Zn2Pt16Si9 [P1], close pair by TM => density of states within about 0.4 eV of the Fermi level 0.222 states/eV per atom